Calculated properties

PBEsol run on TaNb5N6 [P-62m], +0.8% biaxial strain in the (0001) plane finished: density of states within about 0.4 eV of the Fermi level = 0.213 states/eV per atom, energy relative to the unstrained cell = 2.864 meV/atom, mean in-plane stress, positive in tension = 5.775 GPa